When La4Ni3PtSi4 in C2, #5 is calculated with DFT-PBEsol, the density of states within about 0.4 eV of the Fermi level is 0.759 states/eV per atom, the shear modulus (Hill average) is 34.74 GPa, the Young's modulus (Hill average) is 93.87 GPa, the highest zone-centre vibration of the computed cell is 329.7 cm⁻¹, the energy of mixing from LaNiSi and LaPtSi in the I41md structure is 0.914 meV/atom and the Poisson's ratio (Hill average) is 0.351.

We ran TASK on Cs2Y2S3Te in P3m1 and found that its electron effective mass is 0.57 electron masses.

When AlSiS in R-3m, #166 is calculated with rev-vdW-DF2, the calculated band gap is 0.92 eV.

When Cu5Ga in Cmmm, #65 (-1% biaxial strain parallel to (001)) is calculated with DFT-HSE06, the volume is 12.3 Å³ per atom.

When Ga3AlP2As2 in R3m, #160 (+2% biaxial strain parallel to (11-20)) is calculated with DFT-r2SCAN, the volume is 22.2 Å³ per atom.

We ran DFT-r2SCAN on K2AcYSe4 in P2/m and found that its hole mass (harmonic mean over directions) is 0.571 m_e.

When Au5Ag in P-62m, #189 (applied [0001]–[11-20] shear of +1.5%) is calculated with r2SCAN+SOC, the density of states within about 0.2 eV of the Fermi level is 0.286 states/eV per atom.

When Mo4AlGeC2 in P-6m2, #187 is calculated with r2SCAN+SOC, the formation energy is -0.13 eV per atom.

When BaSr5Ga6 in Cm, #8 is calculated with DFT-r2SCAN, the mean distance from Ba to its 6 nearest neighbours is 3.502 Å and the mean distance from Sr to its 6 nearest neighbours is 3.382 Å.

We ran Tersoff (force field) on SiGe7 in P-4m2 (-3% uniaxial strain along [110], other dimensions held) (remark: without LO-TO splitting) and found that its highest zone-center phonon is 445 cm⁻¹.

We ran LAK on diniobium carbide in P-3m1, #164 and found that its density of states within about 0.2 eV of the Fermi level is 0.288 states/eV per atom and its mean Fermi velocity is 3.764 10⁵ m/s.

When YScIn2N4 in C2/m, #12 (+2.4% biaxial strain in (001), no Poisson relaxation) is calculated with DFT-r2SCAN (remark: without LO-TO splitting), the highest zone-center phonon is 567 cm⁻¹.

We ran DFT-PBEsol on YScN2 in P3m1, #156 and found that its formation energy is -1.90 eV per atom.

We ran DFT-HSE06 on CsSrI3 in Cmcm and found that its calculated band gap is 4.86 eV.

We ran DFT-HSE06 on Mg4RhAg in P4/mmm, #123 (under 3 GPa pressure) (remark: without LO-TO splitting) and found that its highest zone-center phonon is 354 cm⁻¹.

When Cd3ZnSe3Te in Pm (-2.4% biaxial strain in the (010) plane) is calculated with PET-MAD-S 1.6 (machine-learned potential), the volume is 28.1 Å³ per atom.